## chromium cobalt germanide (CrCo₂Ge) in P4/mmm
AM05 results
calculated band gap: 0.00 eV